Simulation summary

1. Tl3InTeSe3 (space group Cm, no. 8), temperature: 300: Boltzmann equation in r2SCAN+rVV10 average frequency-normalised phonon linewidth at 300 K (Boltzmann transport, r2SCAN) 10.39 %
2. BeGeN2 (space group P-42c, no. 112): r2SCAN net spin moment 0.0 Bohr magnetons per atom
3. Ta7Ru5 (space group P-3m1): r2SCAN shear modulus G 31 GPa, Young's modulus E 88 GPa
4. Y2FeCo3Si4 (space group C222, no. 21): r2SCAN ρ(300 K) 14 uOhm cm
5. BaAlON (space group Pbca, no. 61), (0 0 1) slab: r2SCAN+rVV10 E_surf 1.1 J/m2
6. CoRh2O4 (space group P2_1/m, no. 11): r2SCAN, with a whole hole O K-edge XANES first-peak cross section (full core hole) 1.291 Mb, position of the lowest-energy peak in the oxygen K-edge X-ray absorption spectrum calculated with a full 1s core hole 531.1 eV, O K-edge energy at the first inflection point (full core hole) 530.3 eV, position of the most intense feature in the oxygen K-edge spectrum calculated with a full 1s hole 531.1 eV
7. LiAl2O4H (space group P-3m1): r2SCAN formation energy -2.7 eV atom⁻¹
8. LiAl2VN4 (space group Cmmm): r2SCAN cell volume per atom 8 Å3/atom